First-principles data

Task: estimate the r²SCAN result for Bi<sub>3</sub>InPd<sub>12</sub> (P4/mmm).
Answer: calculated E<sub>gap</sub> 0.00 eV

Q: What does DD-RSH-CAM with spin-orbit coupling give for CdZn4Se4S (Imm2)?
A: The calculated E<sub>gap</sub> is 2.73 eV.